Computed values

With r2SCAN, we obtain for Ta3Ir2PdGaAlIn in Pm a density of states within about 0.2 eV of the Fermi level of 0.432 states/eV per atom.
With LAK, we obtain for ZrNbO4 in R-3m, rhombohedral (+1% [0001] uniaxial strain) a density of states within about 0.2 eV of the Fermi level of 1.067 states/eV per atom.
With HSE06, we obtain for NbRu3 in I4/mmm, tetragonal a density of states within about 0.2 eV of the Fermi level of 0.713 states/eV per atom and a mean Fermi velocity of 6.233 10⁵ m/s.
Calculations on Mg7Tl in P-6m2, hexagonal with HSE06 (remark: doubtful: the k-mesh, or the interpolation on it, may be too coarse) yield a density of states within about 0.2 eV of the Fermi level of 0.292 states/eV per atom.
With r2SCAN+rVV10, we obtain for SnGeTe3 in P-31m, trigonal ((0001)-plane biaxial strain: -3%, cell clamped out of plane) a density of states within about 0.2 eV of the Fermi level of 0.299 states/eV per atom, an energy relative to the unstrained cell of 17.68 meV/atom and a mean in-plane stress, positive in tension of -3.094 GPa.
Calculations on CaLaPd2Pb2 in P-3m1 with HSE06 yield a density of states within about 0.2 eV of the Fermi level of 0.378 states/eV per atom.
Calculations on Nb2Ta3Mo4 in P-3m1 with HSE06 yield a density of states within about 0.2 eV of the Fermi level of 0.676 states/eV per atom.
Calculations on Re4Fe2PtNi3 in P4mm, tetragonal with r2SCAN yield a density of states within about 0.2 eV of the Fermi level of 0.835 states/eV per atom, a spin polarisation near the Fermi level of 10.69 % and a largest spin moment on one atom of 2.677 μB.
With PBEsol, we obtain for ordered SrAgP0.5Sb0.5 in P-6m2, hexagonal (at 2 gigapascals) a density of states within about 0.2 eV of the Fermi level of 0.061 states/eV per atom.
With HSE06, we obtain for Pt2Fe5Pd in Imm2, orthorhombic (cell parameters taken from Mn2Fe5Pd) a density of states within about 0.2 eV of the Fermi level of 0.448 states/eV per atom, a spin polarisation near the Fermi level of -53.47 % and a largest spin moment on one atom of 3.066 μB.
With LDA, we obtain for Zr6In2N in P4/mmm, tetragonal (cell parameters taken from Ti6In2N) a density of states within about 0.2 eV of the Fermi level of 0.823 states/eV per atom.
With LDA, we obtain for NbGe2 in I4/mmm, tetragonal a density of states within about 0.2 eV of the Fermi level of 0.320 states/eV per atom and a mean Fermi velocity of 6.753 10⁵ m/s.